Computed values

a shorted capacitor of polar (Pca21) Hf0.5Zr0.5O2 (001) between Hf-ended HfN(111) electrodes (8 cation planes thick, ordered alloy, rock-salt HfN strained to fit the film, abrupt single-domain model, polarization counted from cubic fluorite) was studied in LDA on r2SCAN+rVV10 geometries (remark: not checked against measurements; the electrode is strained by up to 5.3%; the film became distorted at an interface), where its normal component of the electric field within the film (negative if directed against the polarisation) equals -2.6 MV/cm. Within DD-r2SCAN, the N_C–N_C complex in 4H-silicon carbide (lowest-energy configuration for each charge state) (remark: the pair may not be bound; not checked against measurements) is found to have a lowest principal value of the defect elastic dipole, q = +1, Fermi energy at the valence-band maximum (expansion positive) of -12.3 eV, a second-largest principal value of the elastic dipole tensor Pij at q = +1 with the Fermi level at the valence band edge (positive sign for expansion) of -7.2 eV and a P_max(q = +1, EF = E_VBM), largest eigenvalue of the elastic dipole tensor (positive = expansion) of -0.7 eV. Within LAK on r2SCAN geometries, an O atom (bonded to 4 In; 2.57 Å from the defect) at an O vacancy holding two H (charge +2; as one H on metal and a hydroxyl; the missing O was bonded to 2 Ga and 1 Zn; nearest metals Ga at 1.8 Å, Zn at 1.9 Å, Ga at 2.8 Å, Ga at 3.2 Å and In at 3.5 Å) in amorphous 10:1:1 indium-gallium-zinc oxide (remark: such values missed their lab check; a learned potential made the glass) is found to have a ¹⁷O quadrupole coupling constant (C_Q) of 2.78 MHz. S bound to the Al vacancy in tetragonal titanium trialuminide (TiAl₃) (space group I4/mmm) (most favorable of the nonequivalent Al sites, S surrounded by 4 Ti and 8 Al, counting the cost of creating the vacancy, S supplied by H₂S with H₂ evolution, Al chemical potential from its elemental phase) was studied in r2SCAN+rVV10 on rescaled r2SCAN geometries (remark: not checked against measurements), where its energy of solution ΔE_sol (ZPE not included) equals -0.05 eV and its ZPE-corrected solution energy (ZPE from r2SCAN) equals -0.14 eV. An ordered substitutional alloy with Ti occupying 1/16 of the Mo sites in molybdenum (Mo) (space group Im3̄m) (Mo₁₅Ti (Pm-3m), neutral cell, [100] uniaxial tension with lateral and shear stresses relaxed) was studied in r2SCAN, where its ε_trans along [010] at ε_axial = +1% equals -0.3 %, its ε_trans along [010] at ε_axial = +2.5% equals -0.6 %, its ε_trans along [010] at ε_axial = +5% equals -1.3 %, its ε_trans along [010] at ε_axial = +7.5% equals -1.8 %, its ε_trans along [010] at ε_axial = +10% equals -2.4 % and its ε_trans along [010] at ε_axial = +12.5% equals -3.2 %. Within ωB97M-V//ωB97X-D3(BJ), the gas-phase reaction Hf(CH3)2Cp2 + SiH3OH → Hf(OSiH3)(CH3)2Cp + CpH (second reactant: a molecular model of a lone silanol, in its smallest model; surface modeled: silica) (remark: not checked against measurements) is found to have a reaction free energy ΔG at 100 °C and 1 bar of -19.4 kJ/mol, a reaction free energy ΔG at 200 °C and 1 bar of -22.1 kJ/mol, a reaction free energy ΔG at 300 °C and 1 bar of -24.5 kJ/mol and a reaction free energy ΔG at 400 °C and 1 bar of -26.7 kJ/mol. the TiO₂-terminated (001) face of tetragonal SrTiO₃, bare to begin with, after each of 2.5 O per nm² is replaced by 2 F (cell area 1.21 nm²) was studied in r2SCAN+rVV10 (remark: from a provisional projection), where its mean ICOHP in the starting surface of the strontium–oxygen back bonds that remain intact, surface Sr subsequently bonded to 1 added F equals -0.58 eV and its post-modification mean ICOHP of surviving back bonds to O at surface Sr bonded to 1 added F equals -0.55 eV. Within RPBE//rev-vdW-DF2, RuH(PF₃)* → Ru(PF₃)* + H* on Al/Ru-terminated RuAl(110) (remark: this method puts whole depositions too far uphill; a ligand is bound by another atom than usual) is found to have a reaction energy relative to isolated adsorbed species, without coadsorbate interactions of 0.15 eV. Within r2SCAN molecular dynamics, one impact of a neutral 50 eV Ar atom on (100)-oriented Si slab with a 2×1 reconstruction and every dimer atom singly terminated by H (normal incidence aimed 0.35 Å from H and 0.28 Å from Si, the first 1.4 Å above the top and the second at the top, slab at 0 K, host's highest atom as depth zero with negative values above it) (remark: one trajectory, not a mean) is found to have a projectile depth d(t = 23.9 fs) of -1.04 Å, a projectile depth d(t = 34.4 fs) of -0.56 Å, a projectile depth d(t = 97.6 fs) of 0.33 Å, a projectile depth d(t = 192.2 fs) of -0.55 Å, a projectile depth d(t = 242.8 fs) of -1.55 Å and a projectile depth d(t = 311 fs) of -3.16 Å. An O atom (bonded to C and Si; one of 2 alike) of intact adsorbed Si(OEt)4 on surface-fluorinated (1̄11)-oriented monoclinic HfO₂ (fluorine areal density 18.3 nm⁻²) (areal coverage of 0.76 per square nanometer) was studied in HSE06 ΔSCF on r2SCAN+rVV10 geometries (remark: its lab check passed, but had no case like this; the surface is metastable, as it has a lower form; a bond of the surface opens), where its O 1s BE (vs. E_vac of the adsorbate-free surface, one-point calibration to experiment) equals 539.21 eV and its O 1s chemical shift referenced to the substrate's own O 1s line equals 1.27 eV. Within B3LYP-D4/C-PCM with no outer waters, aqueous [Ce(C2H7O7P2)(H2O)7]³⁺ (tricapped trigonal prismatic, singlet, ligand bound by 2 phosphoryl O, protonated at alcohol O and phosphoryl O ×3; ligand, in any protonation state: 1-hydroxyethane-1,1-diphosphonate) is found to have a d(O–H) of the most positively charged hydrogen of 0.976 Å, a zero-point energy (ZPE) of 764.3 kJ/mol and a Ce coordination number of 9. An O atom (bonded to 4 Zn; 3.51 Å from the defect) at interstitial H (charge -1; as a hydroxyl; nearest metals Ga at 2.2 Å, Ga at 2.5 Å, Zn at 2.6 Å, Zn at 2.6 Å and Zn at 2.9 Å) in amorphous Ga-Zn oxide (Ga:Zn = 1:5) was studied in r2SCAN (remark: such values missed their lab check; a learned potential made the glass; it may ionize in a larger cell; metals trap two of the electrons, and in HSE06 such forms are almost never as stable as charge +1), where its ¹⁷O quadrupole coupling constant (C_Q) equals -2.99 MHz and its η (EFG) equals 0.45. Within r2SCAN ΔSCF on r2SCAN+rVV10 geometries, a Cl atom (in Cl3Nb; bonded to Nb; accepting an H bond from O; Cl-Nb 2.34 Å; one of 2 alike) of the adsorbed product of the step O-H* + O-NbCl4* → (O)2NbCl3* + HCl (earlier: NbCl5 binds at O-H and loses Cl as HCl) on OH-terminated amorphous SiO₂ (4.1 OH nm⁻²) (areal coverage of 0.69 per square nanometer) (remark: its lab check passed, but had no case like this; one small patch, and a learned potential made the glass; the surface is metastable, as it has a lower form; the product may have lower forms) is found to have a Cl 2p3/2 BE (vs. E_vac of the adsorbate-free surface, one-point calibration to experiment) of 205.30 eV. Within PBEsol, an ordered substitutional alloy with Hf occupying 1/8 of the Ti sites in titanium nitride (TiN) (space group Fm3̄m) (neutral Ti7HfN8 cell of symmetry Fm-3m) is found to have a mean a-axis lattice parameter in terms of the host cell of 4.249 Å. Within r2SCAN with semicore states, an O atom (bonded to 3 In at 2.06 to 2.12 Å) in amorphous In-Zn oxide (In:Zn = 1:3) (defect-free, quenched sample 7) (remark: such values missed their lab check; a learned potential made the glass) is found to have a ¹⁷O quadrupole coupling constant (C_Q) of 4.56 MHz. Within r2SCAN on r2SCAN+rVV10 geometries, the reaction B-N + HBr → B-Br + H-N of one molecule with one B-N bond in amorphous SiBCN with 8% H (modelled as Si28B24N54C8H10) (mean over 3 typical bonds) (remark: the same calculation in r2SCAN+rVV10 missed its lab check on reaction energies; the glass is a bond-switching model; this glass's gap and easiest reactions may be those of defects; many such bonds gave no path; at some sites the attacked bond doesn't fully break) is found to have an E(product) − E(empty glass) − E(free molecule) of 0.70 eV. An N atom (in C9H17N2Zr; bonded to 2 C and Zr) of the adsorbed product of the step ZrCp(NMe2)3 → Zr(C5H5)(NMe2)2* + NMe2* on clean Ge(100)-p(2×2) with buckled dimers (areal coverage of 0.78 per square nanometer) was studied in PBEsol ΔSCF on r2SCAN+rVV10 geometries (remark: not checked against measurements; the product may have lower forms), where its N 1s core-level binding-energy shift relative to N bonded to 2 C and Zr in gaseous ZrCp(NMe2)3, averaged over 3 such atoms equals 0.43 eV. Within r2SCAN on HSE06 geometries, the Hᵢ–Ga_Al complex in alpha-aluminum oxide (charge 0, spin 1/2, about C3 symmetry, nucleus: H with 1 Ga at 1.86 Å, 1 Al at 1.96 Å and 6 O at 2.02 to 2.07 Å, part of the defect and with the most spin) (remark: this charge is never the stable one) is found to have a ¹H isotropic hyperfine coupling constant of 1403 MHz, a T(¹H) (A∥ = A_iso + 2T) of 8.20 MHz and a local spin population from Voronoi analysis of 0.632 electrons. The open [112̄] step on the (111) surface of cubic nickel (Ni) (space group Fm3̄m) (unreconstructed monolayer-high step modeled by a (243) vicinal slab with 7.3 Å terraces, at the Ni site having 8 neighbors within a radius of 2.94 Å) was studied in PBEsol, where its outward displacement from the bulk position normal to the vicinal surface equals -0.08 Å, its average bond length change relative to bulk equals -1.3 %, its centre of the occupied d band (εd − EF) equals -1.78 eV and its magnetic moment on the atom equals 0.72 Bohr magnetons. Interstitial Ag in Aurivillius-phase SrBi2Ta2O9 (space group Cmc21) (with the pure elements as reservoirs) was studied in r2SCAN with HSE06 band edges (remark: a lower state may be missing; not checked against measurements), where its defect formation energy E^f for a mid-gap Fermi level equals 1.77 eV and its lowest-formation-energy charge state at midgap equals 1 e. Within RPBE//r2SCAN+rVV10, the reaction H2S(g) → SH* + H* (dissociative adsorption; SH goes to the Ga atom and H to the As atom) at two top atoms that face each other across a trough (bare Ga and bare As) on clean GaAs(110) surface (surface supercell of 1.35 nm²) (remark: r2SCAN+rVV10 missed its lab check on barriers) is found to have a surface reaction barrier from the adsorbed reactant, E_act of 0.31 eV, a relative energy of the transition state (zero = separated reactants) of 0.06 eV and an energy barrier of the reverse step of 0.13 eV. Within r2SCAN with HSE06 band edges, a Coᵢ center in rhombohedral PZT 50/50 (Pb₂ZrTiO₆) (space group R3m) (remark: a lower state may be missing; less sure for a partly filled d or f shell; the host's gap is unsure) is found to have a charge-state transition level (+/0) referenced to the VBM of 3.07 eV and a charge-state transition level (+/0) under the CBM of 0.81 eV. Within ωB97M-V/SMD//B3LYP-D4, the third intermediate in the aqueous cleavage of the Si-N bond of Si(NHSiH3)F2-NHSiH3 (a cluster model of silicon nitride) by F⁻ with NH4⁺ (3 further explicit waters, etchant at 1 mol/L, its parts already together, associative path; at this point: adduct) is found to have a Wiberg index of the scissile Si–N bond to the leaving group of 0.40, an IAO atomic charge at the Si centre of 1.90 e, an intrinsic atomic orbital (IAO) charge of the departing nitrogen of -0.93 e and a Wiberg bond order of the new Si–O bond of 0.42. Within RPBE//rev-vdW-DF2, the dissociation of adsorbed SiH₃Cl into adsorbed SiH₂Cl and H on CH₂CHCH₂-precovered Co/Si-terminated CoSi(100) (3.4 CH₂CHCH₂/nm²) (A = 1.17 nm²) (remark: the layer rearranges into a higher form than its reference, and a lower one may exist; it may split as it lands; the reactant is unbound in this method, so this means little) is found to have an activation barrier relative to the adsorbed reactant of 0.19 eV. Within HSE06-D3(BJ)//r2SCAN+rVV10, the reaction Zn(PMe3)* + PMe3(g) → Zn(PMe3)2* at a top Zn atom (originally bonded to 5 F) on ZnF2(110) (1.65 nm² cell) (remark: not checked against measurements; a state may be metastable) is found to have an energy of reaction for ligand uptake of -0.03 eV. Within r2SCAN+rVV10//rev-vdW-DF2, NH₃ adsorbed on Ir(211) with a precoverage of 1.8 CH₂CHCH₂ nm⁻² (A = 1.09 nm²) (remark: the same calculation in rev-vdW-DF2 missed its lab check on clean surfaces) is found to have a binding energy to the surface (negative if bound) of -1.27 eV and an E_ads − E_ads(clean surface), positive if weaker of 0.36 eV. O-vacancy defect near the interface between Al₂O₃ and Si(001) (6.7 Å into the amorphous Al2O3 from interface 2, the lower (001) face of Si against Al2O3, at a site bonded to 3 Al, Fermi level at the VBM of Si, against O2 molecules) was studied in r2SCAN (remark: one site in one model; a lower structure may be missing; not checked against measurements), where its formation energy of the defect with charge q = +2 equals 5.35 eV. Within r2SCAN on r2SCAN+rVV10 geometries, the reaction Ge-Ge + H2O → Ge-OH + H-Ge of one molecule with one Ge-Ge bond in amorphous GeSe (mean over 3 typical bonds) (remark: barely checked against measurements; a learned potential made the glass; probably about 0.2 eV too low, to judge by coupled cluster on molecules; many such bonds gave no path; at some sites the attacked bond doesn't fully break; at some sites it includes the molecule's move from another atom, where it may react more easily) is found to have a barrier height from the molecule's lowest-energy configuration adjacent to the bond of 2.08 eV. Within HSE06 on r2SCAN geometries, a Zn atom (bonded to 4 O; 3.84 Å from the defect) at an O vacancy holding one H (charge -1; as H on metal; the missing O was bonded to 1 Ga and 3 Zn; nearest metals Zn at 1.8 Å, Zn at 1.9 Å, Zn at 1.9 Å, Ga at 2.3 Å and Zn at 3.2 Å) in a-GaZnO (Ga:Zn = 1:2) (remark: such values missed their lab check; a learned potential made the glass; metals trap two of the electrons, and in HSE06 such forms are almost never as stable as charge +1) is found to have a ⁶⁷Zn quadrupolar coupling constant C_Q of -17.1 MHz. Within HSE06 ΔSCF, an O atom (bonded to 1 H at 0.97 Å, 1 Zn at 2.02 Å, 1 In at 2.18 Å and 1 Hf at 2.30 Å; bonded to the added H; 0.1 Å into the amorphous InGa3Zn2O8 from the interface) at a Ga vacancy with added H (charge +1; spin moment 1 μB; 1.4 Å into the amorphous InGa3Zn2O8 from the interface) in a stack of amorphous InGa₃Zn₂O₈ with an amorphous HfO₂ overlayer (remark: atoms' shifts narrowly missed their lab check; one small model of the interface; the mean of any spin-split line; includes a wider rearrangement of the stack; atoms move off their sites; the passivant doesn't stay bonded at the defect) is found to have a ΔBE (O 1s, same atom, with defect minus without) of 2.31 eV. A Zn atom (bonded to 4 O; 3.44 Å from the defect) at an O vacancy holding one H (charge +1; as H on metal; the missing O was bonded to 1 Ga and 3 Zn; nearest metals Ga at 1.7 Å, Zn at 2.0 Å, Zn at 2.1 Å, Zn at 2.6 Å and Zn at 3.4 Å) in amorphous 1:3:6 indium-gallium-zinc oxide was studied in r2SCAN (remark: not checked against measurements; a learned potential made the glass; without the cell's charged background, about 0.2 eV higher per unit of positive charge; with the core hole its sign may differ), where its initial-state zinc 1s core-electron binding energy minus its mean value in the film without defects equals -0.10 eV and its Zn 1s binding energy shift in the initial-state approximation, relative to the same atom without the defect equals 0.13 eV. Within rev-vdW-DF2, atomic phosphorus adsorbed on the silicon-terminated (101̄2) surface of TaSi₂ (P coverage 1.0 atoms/nm², lowest-energy site) (remark: this method missed its lab check on pure metals) is found to have an E_ads(P) vs. PH₃(g) − 3/2 H₂(g) (exothermic if < 0) of -1.47 eV.